First-principles data

SbNbP2Cl2 (space group P-6m2) (at 0.5 GPa) was studied in LDA, where its density of electronic states g(E) within roughly 0.2 eV on either side of the Fermi level equals 0.510 states/eV per atom. Pt4GeSi3 (space group Pm) (-1% uniaxial strain along [010]) was studied in PBEsol, where its density of electronic states g(E) within roughly 0.2 eV on either side of the Fermi level equals 0.233 states/eV per atom, its total energy per atom referenced to zero strain equals 0.568 meV/atom and its stress along the uniaxial loading direction (positive for tension) equals -1.285 GPa. Within PBEsol, InBNSb (space group Cm) (remark: doubtful: it relaxed to a cell whose proportions differ from the given one's by over 8%) is found to have a density of electronic states g(E) within roughly 0.2 eV on either side of the Fermi level of 0.332 states/eV per atom and a mean carrier speed at the Fermi energy of 6.872 10⁵ m/s. BaMoO2S (space group P4/mmm) was studied in PBE, where its density of electronic states g(E) within roughly 0.2 eV on either side of the Fermi level equals 0.451 states/eV per atom. ZrPd4AuZn2 (space group R-3m) (at 2.5 GPa) was studied in LDA, where its density of electronic states g(E) within roughly 0.2 eV on either side of the Fermi level equals 0.552 states/eV per atom. SrCaNb2O6 (space group P4/mmm) was studied in PBEsol (remark: doubtful), where its density of electronic states g(E) within roughly 0.2 eV on either side of the Fermi level equals 0.243 states/eV per atom. Hg4SeSTe2 (space group P4/mmm) (on the lattice of Pb4SeSTe2) was studied in r2SCAN+rVV10, where its density of electronic states g(E) within roughly 0.2 eV on either side of the Fermi level equals 0.662 states/eV per atom. Sr2CdAlBi4 (space group I-4m2) (-4.5% biaxial strain in the (001) plane, other dimensions held) was studied in TPSS, where its density of electronic states g(E) within roughly 0.2 eV on either side of the Fermi level equals 0.292 states/eV per atom. ZrNi4Zn (space group F-43m) (-0.8% uniaxial strain along [001]) was studied in PBEsol, where its density of electronic states g(E) within roughly 0.2 eV on either side of the Fermi level equals 0.615 states/eV per atom, its total energy per atom referenced to zero strain equals 0.493 meV/atom and its stress along the uniaxial loading direction (positive for tension) equals -1.317 GPa. Heusler Rh2CuSn (space group Fm-3m) (+3.6% biaxial strain in the (001) plane, other dimensions held) was studied in WC, where its density of electronic states g(E) within roughly 0.2 eV on either side of the Fermi level equals 0.429 states/eV per atom and its mean carrier speed at the Fermi energy equals 4.788 10⁵ m/s. Within PBE, Ru2PAs (space group Pmc2_1) (+6.75% shear strain between [010] and [001]) is found to have a density of electronic states g(E) within roughly 0.2 eV on either side of the Fermi level of 0.553 states/eV per atom, a total energy per atom referenced to zero strain of 13.39 meV/atom and a shear stress τ of 4.231 GPa. SrNbO2Se (space group P4/mmm) was studied in LDA, where its density of electronic states g(E) within roughly 0.2 eV on either side of the Fermi level equals 0.306 states/eV per atom. Fe2Co2Ni (space group R3m) was studied in LDA, where its density of electronic states g(E) within roughly 0.2 eV on either side of the Fermi level equals 1.291 states/eV per atom, its spin polarization around the Fermi energy equals -22.40 % and its largest single-site spin moment (m_max) equals 2.267 μ_B. TiSeTe (space group P-3m1) (on the lattice of MoSeTe) was studied in PBE+D3(BJ), where its density of electronic states g(E) within roughly 0.2 eV on either side of the Fermi level equals 0.857 states/eV per atom. Within PW91, Au3CuSn4 (space group P2/m) (-1.6% biaxial strain in the (010) plane) is found to have a density of electronic states g(E) within roughly 0.2 eV on either side of the Fermi level of 0.328 states/eV per atom. LaNi2Ge2 (space group I4/mmm) was studied in PBEsol, where its density of electronic states g(E) within roughly 0.2 eV on either side of the Fermi level equals 0.793 states/eV per atom, its polarization-averaged intraband plasma energy equals 4.536 eV, its free-carrier plasma energy in the ab plane equals 4.122 eV, its intraband plasma frequency ω_p (E ∥ c) equals 5.268 eV, its ρ × λ (directional average) equals 11.55 10⁻¹⁶ Ω m² and its ab-plane ρ × λ equals 12.95 10⁻¹⁶ Ω m².